formula, case, theory, remark, stable charge with the Fermi level at the VBM of GaN [e], stable charge with the Fermi level at the CBM of GaN [e]
interstitial H near the interface of pseudomorphic Al0.5Ga0.5N on GaN(0001), "0.1 Å into the Al0.5Ga0.5N from interface 2, the N face, (000-1), of GaN against Al0.5Ga0.5N, bonded to 1 Ga + 1 N at charge +1, bonded to 2 Al + 1 Ga at charge -1", TASK, one site in one model; shallow levels aren't counted, 1, -1
missing O atom near the interface of an Al₂O₃ film on GaN(0001), "Al₂O₃/GaN interface #2 (N-polar, (0001̄)), 1.1 Å on the amorphous Al₂O₃ side", HISS, one site in one model; shallow levels aren't counted; a nearby site is lower; a lower state of another sort isn't counted; the defect moves or rebonds away from this site; a lower structure may be missing, 2, 0.00
V_Ga near the Al₂SiO₅/GaN(0001) interface, "interface 1: Ga-polar GaN(0001) against Al₂SiO₅, site 3.5 Å into GaN with 4 N neighbours", r²SCAN, one site in one model; shallow levels aren't counted; the defect moves or rebonds away from this site; includes a wider rearrangement of the stack, 4, -3
(V_N + F) near the interface of polar-oriented GaN with overlying Si₃N₄, "Si₃N₄/GaN interface #2 (N-polar, (0001̄)), 1.4 Å on the amorphous Si₃N₄ side", HSE06, one site in one model; shallow levels aren't counted, 2, 0.00
a Ga vacancy with added 2 H near the interface of SiO2 on the polar faces of GaN, "3.3 Å into the GaN from interface 1, the Ga face, (0001), of GaN against SiO2", TASK, one site in one model; shallow levels aren't counted, 0.00, -1
an O vacancy near the interface of HfO2 on GaN(0001), "2.1 Å into the amorphous HfO2 from interface 2, the N face, (000-1), of GaN against HfO2, at a site bonded to 3 Hf", TASK, one site in one model; shallow levels aren't counted; a lower structure may be missing, 2, 0.00